Computed values

crystal  case  theory  remark  Sr–F nearest-neighbour bond length for charge +2 [Å]  Sr dopant offset from the lattice site at q = +2 [Å]  Sr–F nearest-neighbour bond length for charge +1 [Å]  Sr dopant offset from the lattice site at q = +1 [Å]  Sr–F nearest-neighbour bond length for charge 0 [Å]  Sr dopant offset from the lattice site at q = 0 [Å]
rhombohedral AlF3  Sr_Al center  DFT-HSE06  this charge state isn't settled  2.16  0.94  2.24  0.86  2.22  0.22